First-principles data

TiGa7 (Fm-3m), +1% biaxial strain in the (001) plane, other dimensions held / HSEsol / computed band gap E_g 0.00 eV
CsPbBr3 (R-3c, rhombohedral) / PBE0-1/3 / computed band gap E_g 3.73 eV
MgHg7S4Se4 (P3m1) / TASK / computed band gap E_g 0.28 eV
C4H12Br4FeAs (F-43m, cubic), +1.5% shear strain between [001] and [110] / revPBE0 (remark: doubtful: the step to a band edge, which was taken from another method's bands, may not hold here) / computed band gap E_g 3.99 eV
In6WO12 (R-3), -0.75% biaxial strain in the (11-20) plane / CAM-B3LYP / computed band gap E_g 6.89 eV
Rb3Cs3Cd6AsP5 (P31m, trigonal) / DFT-HSE06 / computed band gap E_g 0.86 eV
In4CO4 (Cmc2_1, orthorhombic) / DFT-PBEsol / computed band gap E_g 1.10 eV
Li2SrNb2O7 (I4/mmm) / mTASK / computed band gap E_g 2.67 eV